Calculated properties

Q: What does DFT (r2SCAN) give for PdZnTeO<sub>6</sub> (space group P-31c, no. 163)?
A: The Bader volume averaged over Zn sites is 9.2 Å3, the Bader volume averaged over Pd sites is 10.7 Å3, the Bader volume averaged over Te sites is 8.6 Å3 and the Bader volume averaged over O sites is 12.0 Å3.

Task: estimate the DFT (r2SCAN) result for Al<sub>5</sub>Zn<sub>12</sub>Ca<sub>2</sub> (space group R-3m, no. 166).
Answer: Bader volume averaged over Ca sites 14.1 Å3, Bader volume averaged over Zn sites 17.8 Å3 and Bader volume averaged over Al sites 13.8 Å3

Task: estimate the r²SCAN+rVV10 result for Ta<sub>2</sub>S<sub>8</sub>At (space group I422, no. 97).
Answer: Bader volume averaged over Ta sites 11.8 Å3, Bader volume averaged over S sites 23.9 Å3 and Bader volume averaged over At sites 44.0 Å3

Q: What does DFT (r2SCAN) give for Pr<sub>3</sub>Si<sub>2</sub>O<sub>8</sub>Cl (space group C2/c, no. 15)?
A: The Bader volume averaged over Pr sites is 17.0 Å3, the Bader volume averaged over Si sites is 2.7 Å3, the Bader volume averaged over O sites is 14.5 Å3 and the Bader volume averaged over Cl sites is 29.3 Å3.

Task: estimate the DFT (r2SCAN) result for PdIrSc<sub>2</sub> (space group Fm-3m, no. 225).
Answer: Bader volume averaged over Sc sites 10.1 Å3, Bader volume averaged over Ir sites 26.8 Å3 and Bader volume averaged over Pd sites 21.5 Å3

Task: estimate the DFT (r2SCAN) result for Sn<sub>3</sub>Pd<sub>4</sub>SrBa<sub>2</sub> (space group P-4m2, no. 115).
Answer: Bader volume averaged over Ba sites 27.6 Å3, Bader volume averaged over Sr sites 18.9 Å3, Bader volume averaged over Pd sites 26.2 Å3 and Bader volume averaged over Sn sites 26.9 Å3

Task: estimate the DFT (r2SCAN) result for Cu<sub>4</sub>Mg<sub>2</sub>Ca<sub>3</sub> (space group C2/m, no. 12).
Answer: Bader volume averaged over Ca sites 16.1 Å3, Bader volume averaged over Mg sites 11.6 Å3 and Bader volume averaged over Cu sites 31.5 Å3

Task: estimate the r²SCAN+rVV10 result for potassium phthalimide (space group P2<sub>1</sub>/c, no. 14).
Answer: Bader volume averaged over K sites 19.6 Å3, Bader volume averaged over C sites 9.4 Å3, Bader volume averaged over O sites 17.5 Å3, Bader volume averaged over N sites 16.1 Å3 and Bader volume averaged over H sites 6.9 Å3

Q: What does r²SCAN+rVV10 give for K<sub>3</sub>SbI<sub>6</sub> (space group P2<sub>1</sub>/c, no. 14)?
A: The Bader volume averaged over K sites is 22.9 Å3, the Bader volume averaged over Sb sites is 22.9 Å3 and the Bader volume averaged over I sites is 55.2 Å3.

Q: What does r²SCAN+rVV10 give for CdCu<sub>2</sub>I<sub>3</sub>Br (space group Cm, no. 8)?
A: The Bader volume averaged over Cu sites is 16.6 Å3, the Bader volume averaged over Cd sites is 22.2 Å3, the Bader volume averaged over I sites is 42.0 Å3 and the Bader volume averaged over Br sites is 34.9 Å3.

Task: estimate the DFT (r2SCAN) result for Mg8In2Sb (space group C2/m).
Answer: Bader volume averaged over Mg sites 12.3 Å3, Bader volume averaged over In sites 48.5 Å3 and Bader volume averaged over Sb sites 53.7 Å3

Task: estimate the r²SCAN+rVV10 result for UCs<sub>2</sub>Se<sub>3</sub> (space group C2/m, no. 12).
Answer: Bader volume averaged over Cs sites 38.7 Å3, Bader volume averaged over U sites 22.0 Å3 and Bader volume averaged over Se sites 39.0 Å3